Rb4CuAgP2 [C2/m], C2/m order with 100% unlike pairs; DFT-LDA; computed bandgap energy: 0.9 eV
ordered Sn₀.₅Si₂.₅N₄ [No. 82], keeping the GeSi₅N₈ lattice; HSE06 hybrid DFT; computed bandgap energy: 5.1 eV
CsGaCl3 [Pm-3m], started as Pm-3m; r2SCAN meta-GGA; computed bandgap energy: 0.0 eV
HfTi₂Cr₂N₅ [No. 160], under biaxial strain of -1.2% in the (10-10) plane; PBEsol+DMFT; computed bandgap energy: 0.0 eV